DFT results

1. CsI2Br (space group Pnma): r²SCAN+D4 calculated band gap 2.21 eV
2. CsTiTe2 (space group C2/c): LDA calculated band gap 0.15 eV
3. NiSi, (001) film, about 8 Å thick, with Co for the outermost Ni: vdW-DF-cx calculated band gap 0.00 eV
4. triclinic ordered Sn0.75Ge0.25O (space group P1, triclinic): HSE06 calculated band gap 2.31 eV